crystal; space group; case; theory; result
Sr3Ni3Ga4; R3m; (11-20) surface, 20.5 Å film; DFT-PBEsol; density of states within about 0.2 eV of the Fermi level 0.575 states/eV per atom
CuRh5; P4/mmm, No. 123; -; DFT-r2SCAN; density of states within about 0.2 eV of the Fermi level 1.291 states/eV per atom
(100) AlHf4P surface; I422, No. 97; 13.1 Å thick film; DFT-r2SCAN; density of states within about 0.2 eV of the Fermi level 0.519 states/eV per atom
(001) Sn4Ag3 surface; C2/m, No. 12; 5.5 Å thick film; DFT-PBEsol; density of states within about 0.2 eV of the Fermi level 0.505 states/eV per atom
GaAgSc; -; (100) slab, ~9 Å thick ({11-20} of the parent hexagonal lattice), outermost Ag replaced by Mg; DFT-HSE06; density of states within about 0.2 eV of the Fermi level 0.554 states/eV per atom
(11-20) NiAgS2 surface; P6_3/mmc, No. 194; 5.0 Å thick film; SG4; density of states within about 0.2 eV of the Fermi level 0.554 states/eV per atom
ScRuNiSi2; I-4m2; (100) surface, 5.8 Å film; DFT-PBEsol; density of states within about 0.2 eV of the Fermi level 0.607 states/eV per atom
Ti5Ru6Sb; Immm; (001) surface, 19.6 Å film; r2SCAN+SOC; density of states within about 0.2 eV of the Fermi level 0.493 states/eV per atom
NbPtGe; Pnma; (010) surface, 5.9 Å film; DFT-HSE06; density of states within about 0.2 eV of the Fermi level 0.498 states/eV per atom
Pd6Ge2Sb; P-62m; (10-10) surface, 18.5 Å film; DFT-PBEsol; density of states within about 0.2 eV of the Fermi level 0.239 states/eV per atom
SrCa4Mg; -; (110) film, about 8 Å thick (on the ordered crystal's own axes), with La for the outermost Ca; DFT-r2SCAN; density of states within about 0.2 eV of the Fermi level 1.344 states/eV per atom
(11-20) Ni2CoRu surface; P-6m2, No. 187; 7.6 Å thick film; WC; "density of states within about 0.2 eV of the Fermi level 1.588 states/eV per atom; spin polarisation near the Fermi level -37.30 %; largest spin moment on one atom 1.933 μB"